Within r2SCAN, an Y–F defect pair (Y_Hf–F_i) in monoclinic HfO2 (#14) (remark: the host may rearrange around Y_Hf–F_i(-1); Y_Hf–F_i can rearrange into a lower defect) is found to have an ε(-/2-) − E_v of 0.93 eV.